Task: estimate the r2SCAN with half a core hole result for an O atom (neighbours Zn at 1.97 Å (which has 4 O), Ga at 1.99 Å (5 O), In at 2.13 Å (5 O), Zn at 2.16 Å (5 O)) in amorphous InGaZnO4 (defect-free, quenched sample 2, 1 eV broadening, energy scale calibrated to ZnO's measured peak) (remark: not checked against measurements; a learned potential made the glass).
Answer: peak absorption cross section at the oxygen K edge (1st peak out of 2) 0.79 Mb and O K-edge XAS intensity at the top of peak 2 of 2 (as a cross section) 1.22 Mb

Task: estimate the r2SCAN with a full core hole result for an O atom (neighbours In at 2.05 Å (which has 5 O), In at 2.15 Å (5 O), In at 2.31 Å (6 O), In at 2.54 Å (6 O); 2.59 Å from the defect) at an O vacancy (charge +2; the missing O was bonded to 3 In and 1 Zn; nearest metals In at 2.4 Å, In at 2.5 Å, Zn at 2.7 Å, In at 2.9 Å and Zn at 3.1 Å) in amorphous 5:1:6 indium-gallium-zinc oxide (convolved with a 1 eV broadening function, energies calibrated on the observed peak of ZnO) (remark: not checked against measurements; a learned potential made the glass).
Answer: peak absorption cross section at the oxygen K edge (1st peak out of 2) 0.84 Mb and O K-edge XAS intensity at the top of peak 2 of 2 (as a cross section) 0.71 Mb

Q: What does LAK with a full core hole on r2SCAN geometries give for an O atom (neighbours Zn at 1.95 Å (which has 5 O), In at 2.04 Å (5 O), In at 2.12 Å (6 O); 2.78 Å from the defect) at an O vacancy (charge 0; the missing O was bonded to 4 In; nearest metals In at 2.2 Å, In at 2.2 Å, In at 2.4 Å, In at 2.4 Å and In at 3.1 Å) in amorphous In-Ga-Zn oxide (In:Ga:Zn = 4:2:3) (1 eV broadening, energy scale calibrated to ZnO's measured peak) (remark: not checked against measurements; a learned potential made the glass)?
A: The peak absorption cross section at the oxygen K edge (1st peak out of 4) is 0.83 Mb, the O K-edge XAS intensity at the top of peak 2 of 4 (as a cross section) is 0.71 Mb, the maximum cross-section of the 3rd of 4 peaks in the O K-edge absorption spectrum is 0.72 Mb and the σ_peak (O K-edge, peak 4 of 4) is 0.49 Mb.

Task: estimate the LAK with a full core hole on r2SCAN geometries result for an O atom (neighbours Zn at 1.87 Å (which has 3 O), Zn at 2.02 Å (5 O), Zn at 2.06 Å (4 O), Zn at 2.14 Å (5 O)) in amorphous 1:1:4 indium-gallium-zinc oxide (no defects, quench #1, broadening = 1 eV, energy calibrated to expt. ZnO peak) (remark: not checked against measurements; a learned potential made the glass).
Answer: peak absorption cross section at the oxygen K edge (1st peak out of 4) 0.90 Mb, O K-edge XAS intensity at the top of peak 2 of 4 (as a cross section) 0.78 Mb, maximum cross-section of the 3rd of 4 peaks in the O K-edge absorption spectrum 0.70 Mb and σ_peak (O K-edge, peak 4 of 4) 0.46 Mb

Q: What does r2SCAN with a full core hole give for an O atom (neighbours In at 2.04 Å (which has 5 O), In at 2.05 Å (5 O), In at 2.14 Å (5 O)) in a-In₂O₃ (no defects, quench #2, broadening = 1 eV, energy calibrated to expt. ZnO peak) (remark: not checked against measurements; a learned potential made the glass)?
A: The peak absorption cross section at the oxygen K edge (1st peak out of 3) is 1.05 Mb, the O K-edge XAS intensity at the top of peak 2 of 3 (as a cross section) is 0.78 Mb and the maximum cross-section of the 3rd of 3 peaks in the O K-edge absorption spectrum is 0.55 Mb.

Task: estimate the LAK with a full core hole on r2SCAN geometries result for an O atom (of a hydroxyl; neighbours In at 2.11 Å (which has 5 O), In at 2.14 Å (6 O); H at 0.988 Å; 0.99 Å from the defect) at interstitial H (charge +1; as a hydroxyl; nearest metals In at 2.4 Å, In at 2.6 Å, In at 2.8 Å, In at 2.9 Å and In at 3.4 Å) in amorphous 3:1:2 indium-gallium-zinc oxide (convolved with a 1 eV broadening function, energies calibrated on the observed peak of ZnO) (remark: not checked against measurements; a learned potential made the glass).
Answer: cross-section at the top of the only O K-edge NEXAFS peak 1.12 Mb

Q: What does r2SCAN with half a core hole give for an O atom (of a hydroxyl; neighbours Zn at 2.13 Å (which has 4 O), In at 2.19 Å (6 O), In at 2.20 Å (6 O); H at 1.010 Å; 1.01 Å from the defect) at interstitial H (charge +1; as a hydroxyl; nearest metals Zn at 2.4 Å, Zn at 2.6 Å, In at 2.6 Å, In at 2.8 Å and In at 3.0 Å) in amorphous In-Zn-O with In:Zn = 1:1 (convolved with a 1 eV broadening function, energies calibrated on the observed peak of ZnO) (remark: not checked against measurements; a learned potential made the glass)?
A: The peak absorption cross section at the oxygen K edge (1st peak out of 3) is 0.68 Mb, the O K-edge XAS intensity at the top of peak 2 of 3 (as a cross section) is 0.79 Mb and the maximum cross-section of the 3rd of 3 peaks in the O K-edge absorption spectrum is 1.49 Mb.

Task: estimate the r2SCAN with a full core hole result for an O atom (of a hydroxyl; neighbours Ga at 1.97 Å (which has 4 O), Zn at 2.00 Å (4 O), Zn at 2.08 Å (4 O); H at 1.013 Å; 1.01 Å from the defect) at interstitial H (charge +1; as a hydroxyl; nearest metals Ga at 2.5 Å, Zn at 2.6 Å, Zn at 2.6 Å, Zn at 2.7 Å and Zn at 2.7 Å) in amorphous 1:3:2 indium-gallium-zinc oxide (convolved with a 1 eV broadening function, energies calibrated on the observed peak of ZnO) (remark: not checked against measurements; a learned potential made the glass).
Answer: peak absorption cross section at the oxygen K edge (1st peak out of 2) 1.07 Mb and O K-edge XAS intensity at the top of peak 2 of 2 (as a cross section) 1.33 Mb

Q: What does r2SCAN with a full core hole give for an O atom (neighbours Ga at 1.86 Å (which has 5 O), Ga at 1.89 Å (4 O), Ga at 1.89 Å (4 O)) in amorphous Ga2O3 (defect-free, quenched sample 3, 1 eV broadening, energy scale calibrated to ZnO's measured peak) (remark: not checked against measurements; a learned potential made the glass)?
A: The peak absorption cross section at the oxygen K edge (1st peak out of 2) is 1.18 Mb and the O K-edge XAS intensity at the top of peak 2 of 2 (as a cross section) is 1.54 Mb.

Q: What does r2SCAN with half a core hole give for an O atom (neighbours Zn at 1.96 Å (which has 4 O), Zn at 2.06 Å (5 O), In at 2.11 Å (4 O), In at 2.17 Å (6 O)) in amorphous 2:1:2 indium-gallium-zinc oxide (no defects, quench #1, broadening = 1 eV, energy calibrated to expt. ZnO peak) (remark: not checked against measurements; a learned potential made the glass)?
A: The peak absorption cross section at the oxygen K edge (1st peak out of 3) is 1.32 Mb, the O K-edge XAS intensity at the top of peak 2 of 3 (as a cross section) is 1.15 Mb and the maximum cross-section of the 3rd of 3 peaks in the O K-edge absorption spectrum is 0.77 Mb.

Task: estimate the LAK with a full core hole on r2SCAN geometries result for an O atom (of a hydroxyl; neighbours Ga at 2.02 Å (which has 5 O), Zn at 2.07 Å (4 O), In at 2.48 Å (6 O); H at 0.979 Å; 0.98 Å from the defect) at interstitial H (charge +1; as a hydroxyl; nearest metals Ga at 2.5 Å, Zn at 2.6 Å, In at 2.8 Å, In at 2.8 Å and In at 3.0 Å) in amorphous 2:2:1 indium-gallium-zinc oxide (convolved with a 1 eV broadening function, energies calibrated on the observed peak of ZnO) (remark: not checked against measurements; a learned potential made the glass).
Answer: cross-section at the top of the only O K-edge NEXAFS peak 1.44 Mb

Task: estimate the r2SCAN with half a core hole result for an O atom (of a hydroxyl; neighbours In at 2.12 Å (which has 6 O), In at 2.27 Å (5 O), In at 2.31 Å (6 O); H at 1.002 Å; 1.0 Å from the defect) at interstitial H (charge +1; as a hydroxyl; nearest metals In at 2.7 Å, In at 2.7 Å, In at 2.8 Å, In at 2.8 Å and In at 2.9 Å) in amorphous In-Ga-Zn oxide (In:Ga:Zn = 10:1:1) (1 eV broadening, energy scale calibrated to ZnO's measured peak) (remark: not checked against measurements; a learned potential made the glass).
Answer: peak absorption cross section at the oxygen K edge (1st peak out of 2) 0.89 Mb and O K-edge XAS intensity at the top of peak 2 of 2 (as a cross section) 1.44 Mb

Q: What does LAK with a full core hole on r2SCAN geometries give for an O atom (neighbours Zn at 1.99 Å (which has 4 O), In at 2.06 Å (4 O), In at 2.18 Å (5 O), In at 2.44 Å (5 O); 2.7 Å from the defect) at an O vacancy (charge 0; the missing O was bonded to 2 In and 1 Zn; nearest metals Zn at 1.6 Å, In at 1.9 Å, In at 2.3 Å, Zn at 2.7 Å and Zn at 3.1 Å) in amorphous In-Zn-O with In:Zn = 1:3 (convolved with a 1 eV broadening function, energies calibrated on the observed peak of ZnO) (remark: not checked against measurements; a learned potential made the glass; it may ionize in a larger cell)?
A: The cross-section at the top of the only O K-edge NEXAFS peak is 1.07 Mb.

Q: What does LAK with a full core hole on r2SCAN geometries give for an O atom (neighbours Zn at 1.95 Å (which has 5 O), Zn at 1.99 Å (4 O), In at 2.10 Å (5 O), Zn at 2.12 Å (4 O)) in amorphous 1:1:2 indium-gallium-zinc oxide (no defects, quench #3, broadening = 1 eV, energy calibrated to expt. ZnO peak) (remark: not checked against measurements; a learned potential made the glass)?
A: The peak absorption cross section at the oxygen K edge (1st peak out of 3) is 1.18 Mb, the O K-edge XAS intensity at the top of peak 2 of 3 (as a cross section) is 0.50 Mb and the maximum cross-section of the 3rd of 3 peaks in the O K-edge absorption spectrum is 0.44 Mb.

Q: What does r2SCAN with half a core hole give for an O atom (neighbours Ga at 1.84 Å (which has 4 O), Zn at 2.04 Å (4 O), Zn at 2.07 Å (5 O), In at 2.15 Å (6 O)) in amorphous 3:1:1 indium-gallium-zinc oxide (no defects, quench #2, broadening = 1 eV, energy calibrated to expt. ZnO peak) (remark: not checked against measurements; a learned potential made the glass)?
A: The peak absorption cross section at the oxygen K edge (1st peak out of 2) is 0.95 Mb and the O K-edge XAS intensity at the top of peak 2 of 2 (as a cross section) is 1.22 Mb.

Q: What does r2SCAN with a full core hole give for an O atom (neighbours Ga at 1.81 Å (which has 4 O), In at 2.12 Å (5 O), In at 2.16 Å (5 O); 3.39 Å from the defect) at an O vacancy (charge 0; the missing O was bonded to 4 In; nearest metals In at 1.9 Å, In at 2.1 Å, In at 2.3 Å, In at 3.0 Å and Ga at 3.2 Å) in amorphous In-Ga oxide (In:Ga = 3:1) (1 eV broadening, energy scale calibrated to ZnO's measured peak) (remark: not checked against measurements; a learned potential made the glass; it may ionize in a larger cell)?
A: The peak absorption cross section at the oxygen K edge (1st peak out of 2) is 1.05 Mb and the O K-edge XAS intensity at the top of peak 2 of 2 (as a cross section) is 0.76 Mb.

Q: What does r2SCAN with half a core hole give for an O atom (neighbours Ga at 1.88 Å (which has 5 O), In at 2.14 Å (6 O), In at 2.35 Å (6 O), In at 2.50 Å (6 O)) in amorphous In-Ga-O with In:Ga = 1:1 (defect-free, quenched sample 2, rearranged to a lower-energy structure, broadened by 1 eV, energy axis aligned to the experimental ZnO peak) (remark: not checked against measurements; a learned potential made the glass)?
A: The peak absorption cross section at the oxygen K edge (1st peak out of 3) is 1.41 Mb, the O K-edge XAS intensity at the top of peak 2 of 3 (as a cross section) is 1.04 Mb and the maximum cross-section of the 3rd of 3 peaks in the O K-edge absorption spectrum is 0.47 Mb.

Task: estimate the r2SCAN with half a core hole result for the mean spectrum of 8 random O atoms in amorphous In-Ga-Zn oxide (In:Ga:Zn = 2:1:1) (defect-free, quenched sample 3, 1 eV broadening, energy scale calibrated to ZnO's measured peak) (remark: not checked against measurements; a learned potential made the glass).
Answer: peak absorption cross section at the oxygen K edge (1st peak out of 2) 0.93 Mb and O K-edge XAS intensity at the top of peak 2 of 2 (as a cross section) 0.92 Mb